First-principles data

Formula; Symmetry; System; Theory; Remark; Net spin moment of the cell [μB]; Largest spin moment on one atom [μB]
Ba1 Ca1 Mn1 Te3; Cmcm, No. 63; neutral Ca_Ba, 36-atom cell; DFT-LDA; not the ground state; 30; 4.331